Task: estimate the transition-state theory on HSE06-D3(BJ)//r2SCAN+rVV10 result for HfCl4 adsorbed on a full inhibitor layer of imidazole (bound by imidazole + OH* → C3H3N2* + H2O; 3.3 per nm²) on amorphous HfO2 film surface with an areal OH density of 6.7/nm² (supercell area of 1.19 nm²) (remark: not checked against measurements; one patch of a glass that a learned potential made; with estimated vibrations).
Answer: Arrhenius activation energy of molecular desorption (250 °C) 2.38 eV, log10 of the rate constant of molecular desorption in s⁻¹ (150 °C) -9.9, log10 of the rate constant of molecular desorption in s⁻¹ (250 °C) -4.4 and log10 of the rate constant of molecular desorption in s⁻¹ (350 °C) -0.8

Q: What does transition-state theory on r2SCAN+rVV10 give for dicarbonyl(cyclopentadienyl)(ethyl)ruthenium adsorbed on a full inhibitor layer of acetic acid (bound by AcOH + OH* → C2H3O2* + H2O; 3.4 per nm²), less one molecule per cell, on amorphous SiO2 film surface with an areal OH density of 4.1/nm² (supercell area of 1.45 nm²) (remark: not checked against measurements; one patch of a glass that a learned potential made; the slab has a lower form; with estimated vibrations)?
A: The Arrhenius activation energy of molecular desorption (250 °C) is 0.63 eV, the log10 of the prefactor of molecular desorption in s⁻¹ (250 °C) is 17.9, the log10 of the rate constant of molecular desorption in s⁻¹ (150 °C) is 10.4, the log10 of the rate constant of molecular desorption in s⁻¹ (250 °C) is 11.8 and the log10 of the rate constant of molecular desorption in s⁻¹ (350 °C) is 12.8.